Simulation summary

According to GGA-PBE, a (11-20) slab of magnesium cadmium telluride MgCdTe2 (space group P3m1, no. 156) (7.0 Å thick film) has an IP of 5.63 eV.
According to r²SCAN+rVV10, enargite-type Cu3PS4 has a computed largest energy gap near the Fermi level of 1.379 eV and a computed HOMO-LUMO gap of 1.379 eV.
At the GGA-PBEsol level, B1 InSe shows an average DOS within approximately ±0.4 eV of the Fermi level of 0.470 states/eV per atom.
According to GGA-PBEsol, HfCoNiSi2 (space group I-4m2) has an average DOS within approximately ±0.4 eV of the Fermi level of 0.629 states/eV per atom, a spin polarization near E_F of 1.23 % and a largest local spin magnetic moment μ_spin of 0.358 μ_B.
According to GGA-PBEsol, rocksalt SnAs(110) surface (space group Fm-3m, no. 225) (6.1 Å thick film) (remark: doubtful) has an average DOS within approximately ±0.2 eV of the Fermi level of 0.698 states/eV per atom.
According to LDA, In2GeSiO7 (space group Cm, no. 8) has an average electron effective mass of 0.30 m0.
According to GGA-PBE, the (010) surface of HfTiSi4 (space group Amm2) (7.2 Å film) has a nearest-neighbor distance averaged over all atoms of 2.501 Å, a film thickness (nucleus to nucleus) of 6.040 Å and a shortest nearest-neighbor distance of 2.373 Å.
At the GGA-PBEsol level, a (110) film of FePt (about 8 Å thick, with Ni for the outermost Fe) shows a nearest-neighbor distance averaged over all atoms of 2.534 Å, a geometric thickness (center to center of the outermost atoms) of 5.594 Å and a distance from a substituted site to the nearest host atom in the film of 2.511 Å.